First-principles data

Calculations on NaLaHf₂O₆ (I4̄2m) with GGA-PBEsol yield a directional harmonic mean hole mass ⟨1/mh*⟩⁻¹ of 1.143 m_0.